With r2SCAN + spin-orbit coupling, we obtain for Li2PtH2 [Immm, no. 71] (remark: The undoped crystal's own electrons and holes change the coefficient by 10 μV/K or more up to 10²¹ per cm³ at 300 K, up to 10²¹ at 600 K and up to 10²¹ at 900 K, and the second set's often at heavier doping and lower temperature too. Those values hang on the overlap, and on giving electrons and holes the same relaxation time. r2SCAN can close a real gap. HSE06 gives these bands no gap) a undoped conductivity over relaxation time (300 K) of 350 ×10¹⁸ per Ω m s, a undoped conductivity over relaxation time (600 K) of 340 ×10¹⁸ per Ω m s and a undoped conductivity over relaxation time (900 K) of 340 ×10¹⁸ per Ω m s.